{"formula": "Cs3Na9(BO3)4", "sg": "Cm", "case": "F on O's site", "xc": "the study of a defect in HSE06 (on r2SCAN's structures)", "HSE06 dopant donor ionization energy E_C − E_D [eV]": 0.78, "defect acceptor ionization energy E_A − E_V calculated with HSE06 [eV]": 3.86, "deepest defect transition level measured from the nearer of the VBM and CBM (HSE06) [eV]": 0.78}
{"formula": "spinel Na2WO4", "case": "F replacing O", "xc": "the study of a defect in HSE06 (with r2SCAN's lattice and size correction)", "HSE06 dopant donor ionization energy E_C − E_D [eV]": 2.54, "defect acceptor ionization energy E_A − E_V calculated with HSE06 [eV]": 4.78, "deepest defect transition level measured from the nearer of the VBM and CBM (HSE06) [eV]": 2.54}
{"formula": "K2MgP2S6", "sg": "No. 14", "case": "Cl replacing S", "xc": "the study of a defect in HSE06 (with r2SCAN+rVV10's lattice and size correction)", "HSE06 dopant donor ionization energy E_C − E_D [eV]": 2.52, "defect acceptor ionization energy E_A − E_V calculated with HSE06 [eV]": 1.76, "deepest defect transition level measured from the nearer of the VBM and CBM (HSE06) [eV]": 1.76}
{"formula": "Bi2Si2O7", "sg": "No. 41", "case": "F replacing O", "xc": "the study of a defect in HSE06 (with r2SCAN's lattice and size correction)", "HSE06 dopant donor ionization energy E_C − E_D [eV]": 0.96, "defect acceptor ionization energy E_A − E_V calculated with HSE06 [eV]": 3.55, "deepest defect transition level measured from the nearer of the VBM and CBM (HSE06) [eV]": 0.96}